{"formula": "cubic Rb₂SeI₆", "sg": "No. 225", "xc": "vdW-DF-C09", "remark": "without LO-TO splitting", "highest-frequency Γ mode without LO–TO splitting [cm^-1]": 185}
{"formula": "rhombohedral Nb₃WSe₆", "sg": "No. 146", "xc": "PET-OMAD-S (machine-learned potential)", "remark": "doubtful: it relaxed to a cell whose proportions differ from the given one's by over 8%; without LO-TO splitting", "highest-frequency Γ mode without LO–TO splitting [cm^-1]": 279}
{"formula": "RbKHgSb", "sg": "F-43m", "xc": "PET-OMAD-S (machine-learned potential)", "remark": "without LO-TO splitting", "highest-frequency Γ mode without LO–TO splitting [cm^-1]": 121}
{"formula": "tetragonal TlAlPo₂", "sg": "No. 140", "xc": "DFT (PBEsol)", "remark": "without LO-TO splitting", "highest-frequency Γ mode without LO–TO splitting [cm^-1]": 293}
{"formula": "orthorhombic AuIF₆", "sg": "No. 71", "xc": "optB88-vdW", "remark": "without LO-TO splitting", "highest-frequency Γ mode without LO–TO splitting [cm^-1]": 426}
{"formula": "cubic Cs₂RuI₆", "sg": "No. 225", "xc": "MACE-MPA-0 (machine-learned potential)", "remark": "without LO-TO splitting", "highest-frequency Γ mode without LO–TO splitting [cm^-1]": 139}
{"formula": "monoclinic SbCl₅", "sg": "No. 14", "case": "pressurized to 2 GPa", "xc": "r2SCAN+D3(BJ)", "remark": "without LO-TO splitting", "highest-frequency Γ mode without LO–TO splitting [cm^-1]": 398}
{"formula": "BaSrSTe", "sg": "R3m", "xc": "DFT (PBEsol)", "remark": "without LO-TO splitting", "highest-frequency Γ mode without LO–TO splitting [cm^-1]": 179}